HSE06 gives intermetallic NiPtAl2 [I-4m2] a wavenumber of the lowest-lying optical phonon at the Brillouin zone centre (negative if imaginary) of 138.4 1/cm.
PBEsol predicts that intermetallic AuAgIn4 [P4/mmm] has a wavenumber of the lowest-lying optical phonon at the Brillouin zone centre (negative if imaginary) of 53.96 1/cm.
SevenNet-l3i5+D3(BJ) (machine-learned potential) predicts that Hg3MgSSe2Te [Cm] (+2.4% (100) biaxial strain, out-of-plane dimension fixed) has a wavenumber of the lowest-lying optical phonon at the Brillouin zone centre (negative if imaginary) of 18.90 1/cm.
WC gives ZnTe [P6422] a wavenumber of the lowest-lying optical phonon at the Brillouin zone centre (negative if imaginary) of 43.79 1/cm.
PBEsol predicts that In2Ga2AlAs5 [R3m] has a wavenumber of the lowest-lying optical phonon at the Brillouin zone centre (negative if imaginary) of 33.76 1/cm, a directionally averaged lattice thermal conductivity κ_L at 300 K of 14.82 W/m·K, an in-plane (⊥ c) lattice thermal conductivity at 300 K of 16.98 W/m·K and a mean κ_lat of the monoisotopic crystal at T = 300 K of 14.91 W/m·K.
PBEsol+D3(BJ) predicts that CsLiSe [P-6m2] has a wavenumber of the lowest-lying optical phonon at the Brillouin zone centre (negative if imaginary) of 85.91 1/cm.
HSE06 gives lanthanum bismuth scandium oxide (LaBiSc2O6) [R3] a wavenumber of the lowest-lying optical phonon at the Brillouin zone centre (negative if imaginary) of 82.20 1/cm.
MACE-MPA-0 (machine-learned potential) gives magnesium platinum oxide (Mg2PtO4) [Cmmm] a wavenumber of the lowest-lying optical phonon at the Brillouin zone centre (negative if imaginary) of 127.1 1/cm.
vdW-DF2 gives D022 InPd3 a wavenumber of the lowest-lying optical phonon at the Brillouin zone centre (negative if imaginary) of 104.0 1/cm.
r²SCAN predicts that NbPtNi4 [F-43m] has a wavenumber of the lowest-lying optical phonon at the Brillouin zone centre (negative if imaginary) of 128.3 1/cm.
PET-OMat-S (machine-learned potential) gives ScLuB2O6 [R-3] (+0.5% uniaxial strain parallel to [0001]) a wavenumber of the lowest-lying optical phonon at the Brillouin zone centre (negative if imaginary) of 135.1 1/cm.
PET-MAD-S 1.6 (machine-learned potential) predicts that rubidium magnesium antimonide (RbMgSb) [P4/nmm] has a wavenumber of the lowest-lying optical phonon at the Brillouin zone centre (negative if imaginary) of 64.06 1/cm.
LDA gives beta-As2Te3 (biaxially strained by +1.6% in the (0001) plane) a wavenumber of the lowest-lying optical phonon at the Brillouin zone centre (negative if imaginary) of 33.13 1/cm.
HSE06 predicts that nickel germanide (Ni2Ge) [P63/mmc] (biaxially strained by -1% in the (0001) plane) has a wavenumber of the lowest-lying optical phonon at the Brillouin zone centre (negative if imaginary) of 93.13 1/cm.
PBEsol gives calcium magnesium fluoride (CaMgF4) [I41/a] a wavenumber of the lowest-lying optical phonon at the Brillouin zone centre (negative if imaginary) of 60.53 1/cm, a mean clamped-ion dielectric constant of 2.201, a long-wavelength refractive index n_∞ averaged over polarisation directions of 1.484 and a signed birefringence (n_ε − n_ω) of 0.003.
LDA gives CdTl2GeS4 [I-42m] a wavenumber of the lowest-lying optical phonon at the Brillouin zone centre (negative if imaginary) of 27.52 1/cm.